Simulation summary

formula & symmetry & system & theory & near-Fermi-level density of states (DOS, window half-width ≈ 0.4 eV) [states/eV per atom] \\
\hline
Zr4BN3 & No. 221 & - & r2SCAN meta-GGA & 0.288 \\
Hf3Zr2C5 & I4/mmm & neutral H interstitial, 50-atom cell & SG4 & 0.154 \\
Ti2As & No. 157 & Hf replacing Ti (11-fold site), 1 in every 18 substituted & r²SCAN+D3(BJ)+SOC & 0.927 \\
VTa3NbC5 & No. 160 & Mo replacing Ta (site 3 of 3), 16.7% Mo doping & r²SCAN+SOC & 0.396 \\